Calculated properties

HSE06+D3(BJ) gives an O vacancy in the near-interface region of amorphous HfO2 on a single WS2 layer (5.2 Å from interface 1 in a-HfO2, coordinated by 4 Hf) (remark: one site in one model; one charge is only metastable; this method missed its lab check) a vertical level above valence band of monolayer WS2 (charge 0 to +1) of 1.06 eV, a reorganization energy in the final charge state, q = 0 → +1 of 1.08 eV and a mass-weighted distortion ΔQ (+1/0) of 5.6 amu^½ Å.